{"compound": "3-layer MoSe2 with AbA BcB AbA stacking", "system": "bottom-up stacking notation, uppercase anions, clamped-ion calculation with symmetric dual-gate doping and 300 K carriers", "method": "r2SCAN+rVV10", "remark": "not checked against measurements", "proportion of carriers residing in layer 1 from the bottom for a total sheet hole density of 0.3×10¹³ cm⁻²": 0.20, "proportion of carriers residing in layer 2 from the bottom for a total sheet hole density of 0.3×10¹³ cm⁻²": 0.61, "proportion of carriers residing in layer 3 from the bottom for a total sheet hole density of 0.3×10¹³ cm⁻²": 0.20, "fractional carrier population of layer 1 from the bottom at an n-type doping of 0.3×10¹³ cm⁻²": 0.31, "fractional carrier population of layer 2 from the bottom at an n-type doping of 0.3×10¹³ cm⁻²": 0.38, "fractional carrier population of layer 3 from the bottom at an n-type doping of 0.3×10¹³ cm⁻²": 0.31}
{"compound": "3-layer stack of BN in Ab Ca Ab stacking", "system": "bottom-up stacking notation, uppercase anions, clamped-ion calculation with symmetric dual-gate doping and 300 K carriers", "method": "LDA", "remark": "not checked against measurements", "proportion of carriers residing in layer 1 from the bottom for a total sheet hole density of 0.3×10¹³ cm⁻²": 0.13, "proportion of carriers residing in layer 2 from the bottom for a total sheet hole density of 0.3×10¹³ cm⁻²": 0.75, "proportion of carriers residing in layer 3 from the bottom for a total sheet hole density of 0.3×10¹³ cm⁻²": 0.13}
{"compound": "3-layer MoS2 with AbA BcB CaC stacking", "system": "bottom-up stacking notation, uppercase anions, clamped-ion calculation with symmetric dual-gate doping and 300 K carriers", "method": "rev-vdW-DF2", "remark": "not checked against measurements", "proportion of carriers residing in layer 1 from the bottom for a total sheet hole density of 0.3×10¹³ cm⁻²": 0.15, "proportion of carriers residing in layer 2 from the bottom for a total sheet hole density of 0.3×10¹³ cm⁻²": 0.57, "proportion of carriers residing in layer 3 from the bottom for a total sheet hole density of 0.3×10¹³ cm⁻²": 0.28, "fractional carrier population of layer 1 from the bottom at an n-type doping of 0.3×10¹³ cm⁻²": 0.42, "fractional carrier population of layer 2 from the bottom at an n-type doping of 0.3×10¹³ cm⁻²": 0.43, "fractional carrier population of layer 3 from the bottom at an n-type doping of 0.3×10¹³ cm⁻²": 0.15}